Computed values

Q: What does DFT (PBE) give for zinc(II) selenide (-0.5% biaxial strain parallel to (001)) (remark: doubtful)?
A: The ε(0) is 10.8.
In experiments on unstrained ZnSe (F-43m), the static permittivity is 9.1 (clamped).

Task: estimate the MACE-MPA-0+D3(BJ) (machine-learned potential) result for Mo2SSe2Te (P3m1, no. 156) (+0.8% biaxial strain parallel to (0001)).
Answer: volume 20.8 Å³ per atom